Task: estimate the HSE06 hybrid DFT result for Ni3Pd3GeSi5 (P4mm, #99) (uniaxially strained by -3.6% along [110], zero transverse strain).
Answer: calculated E_gap 0.00 eV

Task: estimate the PET-OMat-S (machine-learned potential) result for MnCa2S3 (C2/m, #12).
Answer: volume per atom 21.2 Å^3/atom